compound	symmetry	case	theory	strain perpendicular to the (0001) plane [%]
ScInN2	R3m	-1% biaxial strain in the (0001) plane	r2SCAN	0.752
SnSi₅	No. 156	(0001) plane strained biaxially by +3%	r2SCAN	-1.126
wurtzite Si₀.₅Ge₀.₅	-	(0001) plane strained biaxially by +1.2%	r2SCAN	-0.281
CaMg5P4	P-3m1	+2.4% biaxial strain in the (0001) plane	r2SCAN	-1.325